Computed values

Task: estimate the r²SCAN result for Nb2Rh9Zn in P4/mmm, No. 123.
Answer: niobium 4d occupation number per atom 4.0, centroid of the occupied Nb 4d PDOS (EF = 0) -3.20 eV, rhodium 4d occupation number per atom 8.2, centroid of the occupied Rh 4d PDOS (EF = 0) -2.84 eV, zinc 3d occupation number per atom 10 and centroid of the occupied Zn 3d PDOS (EF = 0) -7.01 eV